First-principles data

Crystal  Space group  Case  Method  Ionization potential (IP) [eV]
BeZnTe2 (010) surface  Pna21  t_film = 8.2 Å  HSE06 hybrid DFT  5.96